Simulation summary

Q: What does r²SCAN give for the (010) face of AlN2Y (Pna21, no. 33) (thickness t = 10.5 Å)?
A: The electron affinity is 1.53 eV.

Task: estimate the GGA-PBEsol result for the (010) face of AuCsSeTe2 (C2/c, no. 15) (thickness t = 13.2 Å).
Answer: electron affinity 3.23 eV

Q: What does LDA give for the (010) face of CaP2SrZn (Cmc21, no. 36) (thickness t = 8.0 Å)?
A: The electron affinity is 2.22 eV.

Task: estimate the r2SCAN+SOC result for the (100) face of Ba2S6Th (P42/nmc, no. 137) (thickness t = 10.9 Å).
Answer: electron affinity 3.06 eV

Q: What does r2SCAN+rVV10 give for the (11-20) face of NiPt2Si3Ti3 (P3m1, no. 156) (thickness t = 8.1 Å)?
A: The electron affinity is 4.12 eV.

Q: What does r²SCAN give for the (100) face of PSb2Y3 (I4/mmm, no. 139) (thickness t = 4.2 Å)?
A: The electron affinity is 3.53 eV.

Q: What does r2SCAN+D3(BJ) give for a sheet of Na2PtI6 (R-3) (2 layers)?
A: The electron affinity is 5.01 eV.

Q: What does r²SCAN give for the (001) face of ordered Ge0.6Si0.4 (I41/amd, no. 141) (13.9 Å thick hydrogen-passivated film)?
A: The electron affinity is 3.70 eV.

Q: What does HISS give for a 2D form of ordered Hf0.5Zr0.5S0.5Se1.5 (Cm, no. 8) (thickness of 2 layers) (remark: doubtful)?
A: The electron affinity is 5.04 eV.

Task: estimate the r²SCAN result for the (100) surface of Cd3Zn2S5 (C2) (4.5 Å film).
Answer: electron affinity 3.99 eV

Q: What does r2SCAN+D3(BJ)-ATM give for the (010) face of GeO4Sr2 (Fddd, no. 70) (thickness t = 10.4 Å)?
A: The electron affinity is 2.07 eV.

Q: What does HSE give for the (100) face of ordered In0.8Al0.2As (I-4, no. 82) (thickness t = 19.0 Å)?
A: The electron affinity is 3.54 eV.

Task: estimate the r²SCAN result for the (110) face of Te4Tl4Zr (C2/m, no. 12) (thickness t = 16.2 Å).
Answer: electron affinity 3.77 eV

Task: estimate the r2SCAN+D3(BJ) result for a sheet of In7GaSe8 (remark: doubtful).
Answer: electron affinity 4.29 eV

Q: What does r²SCAN give for a (100)-oriented film of KLiS (thickness ≈ 13 Å, Rb substituted for the outermost K)?
A: The electron affinity is 0.99 eV.

Task: estimate the r²SCAN result for the (100) face of Mg3S2Se (Immm, no. 71) (thickness t = 5.6 Å).
Answer: electron affinity 3.75 eV